First-principles data

formula & symmetry & theory & calculated band gap [eV] \\
\hline
CoNiCu$_2$ & P$\bar{6}$m2 & PBEsol+DMFT & 0.0 \\